Calculated properties

Compound, Space group, Theory, Remark, Formation energy [eV per atom]
LaAlSb₂S₆, R3m, LDA, -, -0.89
ZrNiCuAl, P-3m1, HSE06, -, -0.52
SnSi3CGe3, Pmm2, PBEsol, -, 0.19
RbAuSeSO8, P1, mBEEF, -, -1.19
SnHfO₃, R3m, WC, -, -2.60
Ca2Mn2Ge2C, C2/m, LDA, doubtful: it includes the strain energy of another functional's geometry, -0.33
MgCd4Se2Te3, R3m, PBEsol, -, -0.53
TaZrCrRu, P4mm, OFR2, -, -0.25